First-principles data

PBEsol gives AlCo₂Nb (Amm2) a density of 7.741 g/cm³, a mean distance to the nearest neighbour of 2.461 Å, a lattice constant a of 4.153 Å, a lattice constant b of 5.292 Å, a lattice constant c of 9.282 Å and a mean distance from the Al site to its 12 nearest neighbours of 2.633 Å. r²SCAN predicts that Ca₃MgO₁₆W₄ (C2) has a density of 6.289 g/cm³, a mean distance to the nearest neighbour of 1.910 Å, a lattice constant a of 10.08 Å, a lattice constant b of 11.64 Å, a lattice constant c of 7.022 Å and a β of the conventional cell of 133.2 °.